Simulation summary

Q: What does HSE06 on r²SCAN geometries give for an In atom (bonded to 5 O; 3.69 Å from the defect) at an O vacancy (charge +2; the missing O was bonded to 1 In, 1 Ga and 1 Zn; nearest metals In at 2.6 Å, Zn at 2.7 Å, Zn at 2.8 Å, Ga at 2.9 Å and In at 3.1 Å) in amorphous InGaZnO4 (cooled at 270 K/ps) (remark: such values missed their lab check, which had only other elements; a learned potential made the glass; includes a lasting rearrangement of the glass)?
A: The C_Q(¹¹⁵In) is 278 MHz.

Task: estimate the LAK on r²SCAN geometries result for an In atom (bonded to 6 O; to 5 O without the defect; 3.20 Å from the defect) at interstitial H (charge +1; as a hydroxyl; nearest metals Zn at 2.5 Å, In at 2.6 Å, In at 2.7 Å, In at 2.9 Å and In at 3.2 Å) in amorphous In-Ga-Zn-O (In:Ga:Zn = 2:1:1) (remark: such values missed their lab check, which had only other elements; a learned potential made the glass).
Answer: C_Q(¹¹⁵In) -304 MHz

Q: What does LAK on r²SCAN geometries give for an In atom (bonded to 5 O; 3.13 Å from the defect) at an O vacancy (charge 0; the missing O was bonded to 2 In and 1 Ga; nearest metals Ga at 1.8 Å, In at 2.1 Å, In at 2.6 Å, In at 3.1 Å and In at 3.2 Å) in amorphous In-Ga-Zn-O (In:Ga:Zn = 10:1:1) (remark: such values missed their lab check, which had only other elements; a learned potential made the glass; it may ionize in a larger cell)?
A: The C_Q(¹¹⁵In) is -90 MHz.

Q: What does LAK on r²SCAN geometries give for an In atom (bonded to 6 O at 2.11 to 2.28 Å) in amorphous In-Ga-Zn-O (In:Ga:Zn = 2:1:2) (defect-free quenched configuration #4) (remark: such values missed their lab check, which had only other elements; a learned potential made the glass)?
A: The C_Q(¹¹⁵In) is 145 MHz.

Q: What does HSE06 on r²SCAN geometries give for an In atom (bonded to 5 O; 3.19 Å from the defect) at interstitial H (charge -1; as a hydroxyl; nearest metals Zn at 2.3 Å, Zn at 2.5 Å, Zn at 2.6 Å, In at 2.9 Å and Zn at 2.9 Å) in amorphous In-Ga-Zn-O (In:Ga:Zn = 1:1:2) (remark: such values missed their lab check, which had only other elements; a learned potential made the glass; it may ionize in a larger cell; metals trap two of the electrons, and in HSE06 such forms are almost never as stable as charge +1; includes a lasting rearrangement of the glass)?
A: The C_Q(¹¹⁵In) is 230 MHz.

Q: What does r2SCAN give for an In atom (bonded to 6 O; to 5 O without the defect; 2.84 Å from the defect) at interstitial H (charge +1; as a hydroxyl; nearest metals In at 2.7 Å, In at 2.8 Å, In at 2.8 Å, Ga at 3.0 Å and In at 3.2 Å) in amorphous In-Ga-O with In:Ga = 3:1 (remark: such values missed their lab check, which had only other elements; a learned potential made the glass; includes a lasting rearrangement of the glass)?
A: The C_Q(¹¹⁵In) is 192 MHz and the η (EFG) is 0.55.

Task: estimate the r2SCAN result for an In atom (bonded to 5 O; to 6 O without the defect; 3.82 Å from the defect) at an O vacancy (charge +2; the missing O was bonded to 2 In, 1 Ga and 1 Zn; nearest metals Zn at 2.0 Å, In at 2.3 Å, In at 2.4 Å, Ga at 2.5 Å and Ga at 2.7 Å) in amorphous In-Ga-Zn-O (In:Ga:Zn = 4:2:3) (remark: such values missed their lab check, which had only other elements; a learned potential made the glass).
Answer: C_Q(¹¹⁵In) 268 MHz and η (EFG) 0.29

Q: What does LAK on r²SCAN geometries give for an In atom (bonded to 6 O; to 5 O without the defect; 3.98 Å from the defect) at an O vacancy holding two H (charge 0; as two H on metals; the missing O was bonded to 4 In; nearest metals In at 2.2 Å, In at 2.2 Å, In at 2.2 Å, In at 2.3 Å and In at 3.7 Å) in amorphous In-Ga-Zn-O (In:Ga:Zn = 4:1:1) (remark: such values missed their lab check, which had only other elements; a learned potential made the glass; includes a lasting rearrangement of the glass)?
A: The C_Q(¹¹⁵In) is -178 MHz.

Q: What does r²SCAN with semicore states give for an In atom (bonded to 5 O at 2.05 to 2.40 Å) in amorphous form of In<sub>2</sub>O<sub>3</sub> (defect-free quenched configuration #2) (remark: such values missed their lab check, which had only other elements; a learned potential made the glass; the sign means little, as η is near 1)?
A: The C_Q(¹¹⁵In) is -230 MHz.

Task: estimate the HSE06 on r²SCAN geometries result for an In atom (with a share of the trapped electrons; neighbours O at 2.16, 2.23, 2.27, 2.31 and 2.44 Å; nearest metal Zn at 2.71 Å; 1.89 Å from the defect) at an O vacancy (charge 0; the missing O was bonded to 2 In and 1 Zn; nearest metals Zn at 1.7 Å, In at 1.9 Å, In at 2.1 Å, In at 3.3 Å and Zn at 3.5 Å) in amorphous In-Ga-Zn-O (In:Ga:Zn = 2:1:3) (remark: such values missed their lab check, which had only other elements; a learned potential made the glass; it may ionize in a larger cell).
Answer: C_Q(¹¹⁵In) 246 MHz and η (EFG) 0.77